DFT results

According to DFT-PBE, monoclinic TaMo2CuAl7 [Cm, #8] has a formation energy per atom of -0.23 eV per atom.

According to DFT-PBE, monoclinic InGa2AlS6 [Cm, #8] has a formation energy per atom of -0.67 eV per atom.